Calculated properties

According to DD-r2SCAN, a substitutional Nb dopant in elemental silicon-I (total spin moment of 0 μB in the +1 charge state and 1 μB in the 0 charge state) (remark: such values missed their lab check) has a Franck–Condon relaxation energy in charge state +1 after a vertical transition from charge state 0 of 0.29 eV and a Franck–Condon relaxation energy in charge state 0 after a vertical transition from charge state +1 of 0.34 eV. At the DD-r2SCAN level, Tc on Hf's site in monoclinic HfO2 [P21/c] (net spin 1 μB at charge +2 and 2 μB at charge +1) (remark: such values missed their lab check) shows a Franck–Condon relaxation energy in charge state +2 after a vertical transition from charge state +1 of 0.94 eV, a Huang-Rhys parameter for charge state +2, from the relaxed geometry of charge state +1 of 23, an effective phonon energy ħΩ in charge state +2, along the +2/+1 configuration coordinate of 34 meV, a Franck–Condon relaxation energy in charge state +1 after a vertical transition from charge state +2 of 1.03 eV, a Huang-Rhys parameter for charge state +1, from the relaxed geometry of charge state +2 of 26 and an effective phonon energy ħΩ in charge state +1, along the +2/+1 configuration coordinate of 34 meV. According to HSE06, As on Si's site next to a vacancy of O in α-quartz SiO2 [P3221] (net spin 0 μB at charge +1 and 1 μB at charge 0, in a metastable form at charge +1) (remark: such values missed their lab check) has a Franck–Condon relaxation energy in charge state +1 after a vertical transition from charge state 0 of 1.83 eV, a Huang-Rhys parameter for charge state +1, from the relaxed geometry of charge state 0 of 81, an effective phonon energy ħΩ in charge state +1, along the +1/0 configuration coordinate of 19 meV, a Franck–Condon relaxation energy in charge state 0 after a vertical transition from charge state +1 of 2.00 eV, a Huang-Rhys parameter for charge state 0, from the relaxed geometry of charge state +1 of 83 and an effective phonon energy ħΩ in charge state 0, along the +1/0 configuration coordinate of 21 meV. At the HISS level, the H interstitial in cubic diamond (carbon) (total spin moment of 0 μB in the +1 charge state and 1 μB in the 0 charge state) (remark: such values missed their lab check) shows a Franck–Condon relaxation energy in charge state +1 after a vertical transition from charge state 0 of 0.25 eV, a Huang-Rhys parameter for charge state +1, from the relaxed geometry of charge state 0 of 3.5, an effective phonon energy ħΩ in charge state +1, along the +1/0 configuration coordinate of 73 meV, a Franck–Condon relaxation energy in charge state 0 after a vertical transition from charge state +1 of 1.25 eV, a Huang-Rhys parameter for charge state 0, from the relaxed geometry of charge state +1 of 11 and an effective phonon energy ħΩ in charge state 0, along the +1/0 configuration coordinate of 119 meV.